Calculations on Re on Ga's site in wurtzite GaN [P63mc] (charge +2, spin 1, about C3v symmetry, nucleus: Ga with 4 N at 1.93 to 2.03 Å, 3.27 Å from the atom with the most spin, mean of 3 alike) with r²SCAN on HSE06 geometries yield a C$_Q$(⁶⁹Ga) of 25.8 MHz and a Voronoi atomic spin population ρ of 0.015 electrons. With r²SCAN on HSE06 geometries, we obtain for a substitutional Hg impurity at the Ga site in monoclinic Ga$_2$O$_3$ (charge 0, spin 1/2, on the Ga site with 6 O at a mean 2.00 Å, about C1 symmetry, nucleus: Ga with 6 O at 1.92 to 2.10 Å, 3.19 Å from the atom with the most spin) a C$_Q$(⁶⁹Ga) of 13.6 MHz and a Voronoi atomic spin population ρ of -0.003 electrons.